Calculations on randomly distributed Zn_Si substitutional defects in TiSi2 (titanium disilicide) (Fddd) (concentration 18% on the silicon sublattice, 11.9 per 100 sites overall) with GGA-PBEsol yield a shortest Zn–Zn distance of 2.59 Å, a minimum Zn–Ti nearest-neighbor distance of 2.57 Å, a minimum Zn–Si nearest-neighbor distance of 2.51 Å, a shortest Ti–Ti distance of 2.93 Å, a minimum Ti–Si nearest-neighbor distance of 2.47 Å and a shortest Si–Si distance of 2.46 Å.